{"compound": "Fe at the Cu(111)/Ru(0001) coincidence interface", "system": "most stable site, one solute atom per 0.72 nm², matched at 13:12 surface cells, rotated by 16.1°, Ru strained by -2.7% and -2.7%", "method": "r²SCAN", "remark": "an idealized interface, with no sites tried inside the Ru", "closest Fe-Cu separation at the solute atom [Å]": 2.49, "closest Fe-Ru separation at the solute atom [Å]": 2.58, "atoms-in-molecules (AIM) charge of the Fe solute atom [e]": 0.45, "local magnetic moment of the Fe solute from Hirshfeld analysis [μB]": 2.97, "Voronoi volume of the Fe solute [Å3]": 12.1}